We ran r2SCAN+rVV10 on substitutional Nb on the Ta site at the 180° (11-20) domain wall of LiTaO3 (R3c) (the Y wall, charge 0, defect at (0, 0, 0) of the non-polar parent's rhombohedral cell, one defect per 81 Å² of wall) (remark: not checked against measurements) and found that its binding energy to the wall (positive if they attract) is -0.008 eV and its size of its energy difference between the two domains is 0.000 eV.
When a proton bound to O at the 180° domain wall on (100) in tetragonal BaTiO3 (with a and b clamped to SrTiO3, charge +1, defect at (0, 0.5, 0.5) of the non-polar parent's cell, one defect per 65 Å² of wall) is calculated with LDA on r2SCAN+rVV10 geometries (remark: not checked against measurements; uncorrected for its images' field, which can attract the wall), the binding energy to the wall (positive if they attract) is 0.016 eV and the size of its energy difference between the two domains is 0.000 eV.
We ran r2SCAN+rVV10 on Fe substituting for Ti at the 180° domain wall on (100) in tetragonal PbTiO3 (with a and b clamped to SrTiO3, charge -1, defect at (0.5, 0.5, 0.5) of the non-polar parent's cell, one defect per 65 Å² of wall) (remark: not checked against measurements; uncorrected for its images' field, which can attract the wall) and found that its binding energy to the wall (positive if they attract) is 0.062 eV and its size of its energy difference between the two domains is 0.000 eV.
We ran LDA on r2SCAN+rVV10 geometries on a vacancy on the O sublattice at the 180° ferroelectric domain wall on (010) in polar orthorhombic (Pca2₁) HfO2 (with the tetragonal pattern kept and the polar layers in register, at -1% biaxial strain across the polar axis, charge +2, defect at (0.25, 0.25, 0.25) of the non-polar parent's cell, 4-fold O site, one defect per 53 Å² of wall) (remark: not checked against measurements; the wall slides freely from some places; the wall is held partway through a step, so it depends on the defects' spacing; uncorrected for its images' field, which can attract the wall) and found that its binding energy to the wall (positive if they attract) is 0.973 eV.
We ran r2SCAN on r2SCAN+rVV10 geometries on Ta_Al substitutional defect at the 180° DW on (10-10) in wz-AlN (the zigzag inversion boundary IDB*, charge +2, one defect per 185 Å² of wall) (remark: not checked against measurements; uncorrected for its images' field, which can attract the wall) and found that its binding energy to the wall (positive if they attract) is 0.106 eV and its size of its energy difference between the two domains is 0.000 eV.
When aluminum replacing hafnium paired with a vacancy of oxygen at the 180-degree domain wall on (010) in polar orthorhombic (Pca21) HfO2 (with the tetragonal pattern reversed and the polar layers in register, which is locally Pbca, charge +1, defect at (0, 0, 0) and (0.25, -0.25, -0.25) of the non-polar parent's cell, 3-fold O site, one defect per 53 Å² of wall) is calculated with PBEsol on r2SCAN+rVV10 geometries (remark: not checked against measurements; uncorrected for its images' field, which can attract the wall), the binding energy to the wall (positive if they attract) is -0.016 eV and the size of its energy difference between the two domains is 0.272 eV.
We ran PBEsol on r2SCAN+rVV10 geometries on H in place of N at the 180° domain wall on (11-20) in wurtzite AlN (the armchair inversion boundary, charge +2, one defect per 107 Å² of wall) (remark: not checked against measurements; uncorrected for its images' field, which can attract the wall) and found that its binding energy to the wall (positive if they attract) is 0.372 eV and its size of its energy difference between the two domains is 0.000 eV.
When Sc substituting for Al paired with an N vacancy at the 180° domain wall on (10-10) in wurtzite AlN (the zigzag inversion boundary IDB*, charge +1, defect at (0.333, 0.667, 0) and (-0.333, 0.333, 0) of the non-polar parent's cell, one defect per 185 Å² of wall) is calculated with PBEsol on r2SCAN+rVV10 geometries (remark: not checked against measurements; uncorrected for its images' field, which can attract the wall), the binding energy to the wall (positive if they attract) is 0.329 eV and the size of its energy difference between the two domains is 0.000 eV.
We ran PBEsol on r2SCAN+rVV10 geometries on 180° domain wall on (010) in ferroelectric orthorhombic Pca2_1 HfO2 with Y substituted for Hf at the wall (with the tetragonal pattern kept and the polar layers in register, at -1% biaxial strain across the polar axis, charge -1, defect at (0, 0, 0) of the non-polar parent's cell, one defect per 53 Å² of wall) (remark: not checked against measurements; the wall is held partway through a step, so it depends on the defects' spacing; uncorrected for its images' field, which can attract the wall) and found that its binding energy to the wall (positive if they attract) is 0.103 eV.
When 180° domain wall on (010) in ferroelectric orthorhombic Pca2_1 Hf0.5Zr0.5O2 with N substituted for O at the wall (with the tetragonal pattern kept and the polar layers in register, cations ordered in planes that alternate along c, at +1% biaxial strain across the polar axis, charge -1, defect at (0.25, 0.75, 0.25) of the non-polar parent's cell, 3-fold O site, one defect per 53 Å² of wall) is calculated with PBEsol on r2SCAN+rVV10 geometries (remark: not checked against measurements; the wall slides freely from some places; the wall is held partway through a step, so it depends on the defects' spacing; uncorrected for its images' field, which can attract the wall), the binding energy to the wall (positive if they attract) is 0.160 eV.
When B_Al substitutional defect at the 180° DW on (21-30) in wz-AlN (an IDB* with a kink every 2½ cells, whose step moves those kinks, at +2% biaxial strain across the polar axis, charge 0, one defect per 82 Å² of wall) is calculated with r2SCAN+rVV10 (remark: not checked against measurements), the binding energy to the wall (positive if they attract) is 0.145 eV and the size of its energy difference between the two domains is 0.000 eV.
When W in place of Nb at the 180° domain wall on (11-20) in R3c LiNbO3 (the Y wall, charge +1, defect at (0.5, 0.5, 0.5) of the non-polar parent's rhombohedral cell, one defect per 82 Å² of wall) is calculated with HSE06 on r2SCAN+rVV10 geometries (remark: not checked against measurements; uncorrected for its images' field, which can attract the wall), the binding energy to the wall (positive if they attract) is 0.038 eV and the size of its energy difference between the two domains is 0.002 eV.
We ran r2SCAN on r2SCAN+rVV10 geometries on Al substituting for Ti at the 180° domain wall on (100) in tetragonal PbTiO3 (with a and b clamped to SrTiO3, charge -1, defect at (0.5, 0.5, 0.5) of the non-polar parent's cell, one defect per 65 Å² of wall) (remark: not checked against measurements; uncorrected for its images' field, which can attract the wall) and found that its binding energy to the wall (positive if they attract) is 0.123 eV and its size of its energy difference between the two domains is 0.001 eV.
When Zr_Ga substitutional defect at the 180° DW on (10-10) in wz-GaN (the zigzag inversion boundary IDB*, charge +1, one defect per 99 Å² of wall) is calculated with r2SCAN+rVV10 (remark: not checked against measurements; uncorrected for its images' field, which can attract the wall), the binding energy to the wall (positive if they attract) is 0.077 eV and the size of its energy difference between the two domains is 0.000 eV.
We ran LDA on r2SCAN+rVV10 geometries on Ta in place of Hf paired with N in place of O at the 180° domain wall on (010) in polar orthorhombic (Pca21) Hf0.5Zr0.5O2 (with the tetragonal pattern reversed and the polar layers in register, which is locally Pbca, cations ordered in planes that alternate along c, charge 0, defect at (0, 0, 0) and (0.25, -0.25, 0.25) of the non-polar parent's cell, 3-fold O site, one defect per 53 Å² of wall) (remark: not checked against measurements) and found that its binding energy to the wall (positive if they attract) is 0.079 eV and its size of its energy difference between the two domains is 0.000 eV.
When 180° domain wall on (010) in ferroelectric orthorhombic Pca2_1 Hf0.5Zr0.5O2 with H substituted for O at the wall (with the tetragonal pattern reversed and the polar layers in register, which is locally Pbca, cations ordered in planes that alternate along c, charge +1, defect at (0.25, 0.25, 0.25) of the non-polar parent's cell, 4-fold O site, one defect per 53 Å² of wall) is calculated with r2SCAN on r2SCAN+rVV10 geometries (remark: not checked against measurements; uncorrected for its images' field, which can attract the wall), the binding energy to the wall (positive if they attract) is -0.007 eV and the size of its energy difference between the two domains is 0.005 eV.